DFT results

crystal; space group; system; method; result; experiment
Al3GaSb4; R3m, rhombohedral; Zn incorporated on the Al sublattice (site 1 of 3), 8.33% Zn-doped; PBEsol; "a 4.338 Å; c lattice constant 42.72 Å; mean distance between the dopant and its 4 nearest neighbours 2.608 Å; volumetric strain based on volume per atom -0.491 %"; -
Al2Ga3InN6; Cm, monoclinic; C incorporated on the N sublattice (next to 3 Al and 1 Ga), 1 in every 18 substituted; r2SCAN; "a 11.88 Å; b 3.227 Å; c lattice constant 7.665 Å; mean distance between the dopant and its 4 nearest neighbours 1.979 Å; volumetric strain based on volume per atom 0.942 %"; -
thiospinel nickel cobalt sulphide; -; P incorporated on the S sublattice, 6.25% P-doped; r2SCAN; "a 9.288 Å; mean distance between the dopant and its 4 nearest neighbours 2.224 Å; volumetric strain based on volume per atom -0.136 %"; -
ilmenite TiFeO3; R-3; -; PBEsol; "a 5.020 Å; c lattice constant 13.86 Å"; a = 5.093, c = 14.055 Å (ilmenite, 298 K, X-ray diffraction)